First-principles data

Within r2SCAN+D3(BJ), a two-dimensional crystal of ReMoS3Se [Cm] (thickness 1 layer) is found to have a cleavage energy of 0.5 J/m2.

In the lab, Cd0.75Hg0.25Te (alloy, F-43m) shows an optical gap of 1.15 eV (film, electrodeposited as x = 0.72, annealed at 300 C with Hg loss, optical absorption). HgCd3Te4 [P-4m2] was studied in GW (G0W0 from PBEsol), where its calculated widest gap in the density of states around E_F equals 0.717 eV and its calculated occupied-unoccupied gap equals 0.717 eV.

The Sr_Ba defect in Cu2BaO2 [I41/amd] (1 out of 6) was studied in r2SCAN+rVV10, where its substitution energy E_sub equals -0.1 eV.

Within PET-MAD-S 1.6 (machine-learned potential), Al3AuY3Ge2 [P-62m] is found to have a lowest zone-center optical phonon frequency (negative if imaginary) of 73.97 cm-1.

Within DFT (PBEsol), the (110) surface of Sr2V2O7 [C2/m] (5.9 Å film) is found to have an ionisation energy of 6.2 eV.

The Ni_Ru defect in Co5RuTa2 [Cmmm] (1 out of 4) was studied in MS-B86bl, where its near-Fermi-level density of states (DOS, window half-width ≈ 0.4 eV) equals 0.798 states/eV per atom.

Se substituting for P (5-fold site) in La2Ir2Pt2P3 [I-4m2] (1 in 12) was studied in r2SCAN+SOC, where its near-Fermi-level density of states (DOS, window half-width ≈ 0.4 eV) equals 0.358 states/eV per atom.

hexagonal Pd2Ge [P-62m] was studied in PET-OMat-S (machine-learned potential), where its compression modulus equals 149 GPa.